- CrSb3Se6S2 [C2/m, #12]: mBEEF net magnetic moment μ 0.18 Bohr magnetons per atom
- Sn2SSe [Pmc21, #26]: HSE06@PBE calculated E_gap 0.84 eV